Calculated properties

[r²SCAN] Ag3Co3SeS5 in Cm (remark: doubtful: the cell and its end members may not have kept one structure): E_mix (ref. AgCoS2 and AgCoSe2, both R-3m) = 6.558 meV atom⁻¹